{"compound": "Nb2Mn", "space_group": "P-3m1", "system": "(0001) surface, 11.4 Å film", "method": "PBE", "remark": "doubtful", "specific surface energy [J m-2]": 2.23}
{"compound": "(010) CaTi2O5 surface", "space_group": "#59", "system": "5.9 Å thick film", "method": "MACE-MPA-0 (machine-learned potential)", "specific surface energy [J m-2]": 0.64}
{"compound": "Al3P2As", "space_group": "P3m1", "system": "(11-20) surface, 9.8 Å film", "method": "LDA", "remark": "doubtful: it includes the strain energy of another functional's geometry", "specific surface energy [J m-2]": 1.00}
{"compound": "(110) L10 MnGa surface", "system": "11.5 Å thick film", "method": "PBE", "specific surface energy [J m-2]": 1.38}